First-principles data

compound  system  theory  remark  result
the reaction SiH3N(CH3)2* → SiH2N(CH3)2* + H* on Si-terminated C54-TiSi2(111) precovered with 3.9 (Cp) per nm²  1.82 nm² cell  rev-vdW-DF2  the layer has a lower arrangement that the search missed; getting through the layer probably has a higher barrier  TS Si···H distance (bond cleavage) 2.09 Å; magnitude of the TS imaginary frequency with the slab atoms held fixed 407 cm-1; net adsorbate charge at the transition state from Bader analysis -0.84 e; change in forward activation energy on including zero-point energy -0.02 eV
amorphous mixed oxide of indium, gallium and zinc in the atomic proportions 2:1:3  O atom (bonded to 3 In and 1 Zn at 2.10 to 2.26 Å), quenched structure 5, no defects  HSE06 on r²SCAN geometries  such values missed their lab check; a learned potential made the glass  ¹⁷O C_Q 2.83 MHz
polar orthorhombic (Pca21) ZrO2 with N on 3.12% of the anion sites and compensating vacancies on 1.56% of the O sites  epitaxial (111) film, in-plane biaxial strain of 0%, Zr32O61N2 supercell  r²SCAN+rVV10  -  mean anion polar displacement (fluorite reference) 0.272 Å
indium adatom on a single layer of GaSe in vacuum, with no substrate  -  DFT-HSE06  not checked against measurements  ΔE_f (q = 0, solid In reference) 1.75 eV